Simulation summary

crystal  symmetry  functional  result
TiMn2  P63/mmc  DFT-PBEsol  spin magnetic moment of Ti 0.00 μ_B; spin magnetic moment of Mn 0.00 μ_B
TiOCl  Pmmn  HSE06+D3  spin magnetic moment of Ti 0.67 μ_B